First-principles data

crystal	symmetry	case	functional	remark	result
alpha-quartz silica	-	defect pair of a native O interstitial and a C-on-Si substitution, charge +1, C1 symmetry, atom: the defect's C, with 3 O as neighbours	DFT (r2SCAN)	-	on-site force constant (stiffest axis, with all other atoms held) 75.5 eV/Å²; on-site force constant (middle axis, with all other atoms held) 71.7 eV/Å²; on-site force constant (softest axis, with all other atoms held) 19.4 eV/Å²
hexagonal zirconium	P6₃/mmc, No. 194	diffusion of interstitial Cu	PBEsol on r²SCAN geometries	not checked against measurements; a lower path may be missing	solution energy at the highest saddle (against bulk Cu) 1.75 eV
In-doped wurtzite AlN with In on 8.33% of cation sites	-	(0001) film, -2% biaxial strain, one Al₄₄In₄N₄₈ SQS	r²SCAN+rVV10	-	volume per cation site 20.86 Å³; c/a ratio 1.656; mean internal parameter u 0.3756; mean in-plane stress (positive if tensile) -10.0 GPa
splitting of CH₃C(CH₂)N* into co-products CH₃CN* and CH₂* on the (111) face of copper	-	-	optB88-vdW//rev-vdW-DF2	the same calculation in rev-vdW-DF2 missed its lab check	activation barrier from the adsorbed reactant 1.46 eV
amorphous InGaZnO4 of low density (5.24 g/cm³)	-	O atom (bonded to 1 In and 2 Ga; 3.04 Å from the defect) at interstitial H (charge -1; as a hydroxyl; nearest metals Ga at 2.5 Å, Zn at 2.5 Å, In at 2.7 Å, Zn at 3.0 Å and In at 3.1 Å)	DFT (r2SCAN)	not checked against measurements; a learned potential made the glass; it may ionize in a larger cell; metals trap two of the electrons, and in HSE06 such forms are almost never as stable as charge +1; includes a lasting rearrangement of the glass; without the cell's charged background, about 0.2 eV higher per unit of positive charge; with the core hole its sign may differ	initial-state O 1s binding-energy shift (relative to its element's mean in the defect-free film) 0.04 eV; initial-state O 1s binding-energy shift (relative to the same atom without the defect) -0.30 eV
initial complex formed between HfCl₄ and SiCl₂ in the gas phase en route to the insertion product Hf(SiCl₃)Cl₃	-	2S+1 = 1	r²SCAN-D4//ωB97X-D3(BJ)	not checked against measurements	enthalpy at 298 K relative to the separated reactants -64.6 kJ/mol
amorphous InGaZnO_x (In/Ga/Zn molar ratio 5/1/3)	-	O atom (bonded to 3 In and 1 Zn; 2.56 Å from the defect) at an O vacancy holding one H (charge -1; as H on metal; the missing O was bonded to 2 In, 1 Ga and 1 Zn; nearest metals In at 1.8 Å, In at 1.9 Å, In at 2.7 Å, In at 3.3 Å and Ga at 3.6 Å)	LAK on r²SCAN geometries	such values missed their lab check; a learned potential made the glass; it may ionize in a larger cell; metals trap two of the electrons, and in HSE06 such forms are almost never as stable as charge +1	quadrupole coupling C_Q of ¹⁷O -1.46 MHz
N solute atom at the [1-10]-axis Σ11 symmetric tilt CSL boundary on the (113) plane of fcc Ir	-	one impurity atom per 0.86 nm²	DFT (PBEsol)	only its sign in r2SCAN was checked against measurements	Rice-Wang change in the work of separation per solute atom (negative if embrittling) (solute at its most stable site on either fracture surface) -2.91 eV
amorphous form of Ga₂O₃	-	O atom (neighbours Ga at 1.83 Å (which has 4 O), Ga at 1.99 Å (5 O), Ga at 2.09 Å (5 O), Ga at 2.09 Å (5 O)), sample 3, generated by quenching, no defect introduced, smeared by 1 eV, energy axis anchored to the peak position measured for ZnO	r²SCAN with a full core hole	such values missed their lab check; a learned potential made the glass	onset of the O K-edge absorption (where the cross-section reaches 0.25 Mb) 533.12 eV; centroid of the O K-edge absorption (over 528 to 548 eV) 539.06 eV; peak energy of the O K-edge absorption (1st of 2 peaks) 534.8 eV; peak energy of the O K-edge absorption (2nd of 2 peaks) 538.1 eV
reaction Cu(dmap)2* → Cu(CH3N(CH3)CH2CH(CH2)O)(dmap)* + H* on Al-terminated θ-CuAl2(001) precovered with 1.1 dmap per nm²	-	1.83 nm² cell, dmap: 1-dimethylamino-2-propoxide	optB88-vdW//rev-vdW-DF2	the same calculation in rev-vdW-DF2 missed its lab check on clean surfaces' barriers; the surface itself rearranges; it binds differently on the clean surface	energy of the transition state less that on the clean surface, both relative to the gas 0.29 eV
B-doped wurtzite GaN with B on 6.25% of cation sites	-	stress-free, single Ga₄₅B₃N₄₈ special quasirandom structure, lowest-barrier path found without constraints for polarization reversal in 48 formula units	HSE06 on r²SCAN+rVV10 geometries	-	calculated band gap (at the transition state) 3.3 eV
Al(acac)(CH₃)₂/Ru(10-15)	-	acac: acetylacetonate	detailed balance with unit sticking on rev-vdW-DF2	this method missed its lab check on binding energies; some starts fell apart, so it may be short-lived	log10 of the desorption rate constant in s⁻¹ (200 °C) -10.7; log10 of the desorption rate constant in s⁻¹ (300 °C) -5.2; log10 of the desorption rate constant in s⁻¹ (400 °C) -1.5